Simulation summary

* Ag2Pd in C2/m: r²SCAN formation enthalpy -0.07 eV atom⁻¹
* beta-Cd3TeO6: HSE06 formation enthalpy -1.15 eV atom⁻¹
* Sr2SnO4 in P42/ncm: r²SCAN formation enthalpy -2.65 eV atom⁻¹
* Ga24In7MnN32 in P-43m: r2SCANh formation enthalpy -0.47 eV atom⁻¹